DFT results

## atomic N on the mixed Al/Co-terminated CoAl(110) surface
RPBE//rev-vdW-DF2 results
remark: the same calculation in rev-vdW-DF2 missed its lab check
formation energy relative to NH3(g) and H2(g): 0.61 eV